Calculated properties

formula  case  functional  remark  overall free-energy barrier ΔG‡ (25 °C, largest climb from the reactants or any earlier minimum) [kJ/mol]  log10 of the Eyring rate constant per bond (s⁻¹) at 25 °C and 1 M etchant
rupture of the silicon–carbon bond of the low-k organosilicate model compound Si(OSiH3)3-CH3 by the NH2O⁻ anion in an aqueous medium  3 added explicit waters, c(etchant) = 1 mol/L, along the associative path  PBE0-D3(BJ)/SMD//B3LYP-D4  this method missed its lab check; B3LYP-D4 and ωB97M-V disagree, so the saddle may be misplaced  130.6  -10.1